First-principles data

PET-OMat-S (machine-learned potential) gives Ti2Zr3Ge3 (#193) a lowest optical phonon at the zone centre (negative if imaginary) of 86.20 cm⁻¹.
PET-OMat-S (machine-learned potential) gives a 2D slab of ordered GeS0.5Se0.5 a lowest optical phonon at the zone centre (negative if imaginary) of -117.6 cm⁻¹.
DFT (PBEsol) gives PbSbCl (P3m1) a lowest optical phonon at the zone centre (negative if imaginary) of 23.77 cm⁻¹.
GFN1-xTB (tight binding) gives ordered Ga0.75In0.25N (#156) a lowest optical phonon at the zone centre (negative if imaginary) of 58.28 cm⁻¹.